Calculated properties

[HSE06] NiPd3Pt12 in P4/mmm: theoretical band gap = 0.00 eV